* TaRh₃ on top of 4H-SiC(0001): r²SCAN with HSE06 band edges (remark: this method failed its lab check) n-type SBH 1.88 eV, p-type SBH 1.25 eV
* interstitial H at the NiSi(001)/Si(001) interface, 1.12×10¹⁴ per cm²: r²SCAN (remark: an idealized interface; this method failed its lab check) n-type Schottky barrier height 0.66 eV, hole Schottky barrier height 0.12 eV
* NiAl(110)/polar orthorhombic hafnia-structured ZrO₂(100): r²SCAN+rVV10 with HSE06 band edges n-type SBH 1.27 eV
* Zr₂Ni(110) [I4/mcm]/Si(100) [Fd3̄m] interface: r²SCAN+rVV10 with HSE06 band edges (remark: this method failed a lab check: a barrier's change between two metals on one substrate) n-type SBH 0.39 eV, p-type SBH 0.73 eV
* RhTe(101̄0) [P6₃/mmc]/NaInSe₂(101̄4) [R3̄m] interface: r²SCAN+rVV10 with HSE06 band edges (remark: this method failed a lab check: a barrier's change between two metals on one substrate) n-type SBH 0.82 eV, p-type SBH 0.96 eV
* ScCo on top of AlN(101̄0): r²SCAN with HSE06 band edges (remark: this method failed its lab check) n-type SBH 2.20 eV, p-type SBH 3.41 eV
* HfGe on top of 6H-SiC(0001̄): r²SCAN with HSE06 band edges (remark: this method failed its lab check) n-type SBH 1.04 eV, p-type SBH 1.86 eV
* LuPd(110) [Pm3̄m]/SrGa₄O₇(001) [C2/c] interface: r²SCAN+rVV10 with HSE06 band edges (remark: this method failed a lab check: a barrier's change between two metals on one substrate) n-type SBH 0.61 eV, p-type SBH 3.76 eV